Crystal; Space group; Case; Method; Remark; Result
HgMoNSb; P3m1; -; r²SCAN; -; "mean density of states in a window of roughly ±0.2 eV centred on EF 0.471 states/eV per atom; Fermi velocity averaged over the Fermi surface 4.814 10⁵ m/s"
Ga6As; R-3m, No. 166; -; PW91; doubtful: it includes the strain energy of another functional's geometry; ΔEf 0.02 eV atom⁻¹
Ga3NPAs; P3m1, No. 156; at the lattice parameters of Al3NPAs; PBE; -; mean density of states in a window of roughly ±0.2 eV centred on EF 0.086 states/eV per atom
TaInS2; P-6m2, No. 187; -; AM05; -; theoretical VBM–CBM gap 0.00 eV